Simulation summary

Fe<sub>3</sub>Al<sub>2</sub>Ge (#164), double counting: fixed, bands: r2scan, kelvin: 600 / r²SCAN+DMFT at 600 K with a fixed double counting (remark: with mostly assumed scattering) / DMFT electronic thermal conductivity κ<sub>e</sub> at 600 K: 41.3 W m-1 K-1
Fe<sub>3</sub>AlSi<sub>2</sub> (#123) / r²SCAN+DMFT at 600 K with a fixed double counting (remark: with mostly assumed scattering) / DMFT electronic thermal conductivity κ<sub>e</sub> at 600 K: 50.6 W m-1 K-1